DFT results

GGA-PBE predicts that ordered AgAl₀.₇₅Ga₀.₂₅SeTe in No. 5 (remark: doubtful: it includes the strain energy of another functional's geometry) has an energy of mixing ΔE_mix (reference states: AgAlSeTe and AgGaSeTe, both in space group I212121) of 0.537 meV per atom.